Crystal & Symmetry & Method & Result \\
\hline
Sn$_{3}$ZnPt$_{2}$Ca$_{2}$ & No. 8 & DFT-r2SCAN & elastic stiffness constant C$_{44}$ 65.0 GPa; elastic stiffness constant C$_{55}$ 41.9 GPa; elastic stiffness constant C$_{66}$ 33.3 GPa; elastic stiffness constant C$_{15}$ 6.7 GPa; elastic stiffness constant C$_{25}$ 1.3 GPa; elastic stiffness constant C$_{35}$ 5.0 GPa \\
PaRb$_{3}$O$_{4}$ & No. 65 & r2SCAN shifted to the HSE06 gap & long-wavelength refractive index 1.78; electronic contribution to the dielectric constant 3.18; refractive index at 589 nm 1.81; optical anisotropy Δn in the long-wavelength limit 0.108; Δn(589 nm) 0.116; Abbe number V$_{d}$ 35 \\